Simulation summary

YRh3B2 (space group P6/mmm) | DFT (PBEsol) | enthalpy of formation: -0.8 eV atom⁻¹
AlGeTaO6 (space group P42nm) | DFT (r2SCAN) | enthalpy of formation: -2.8 eV atom⁻¹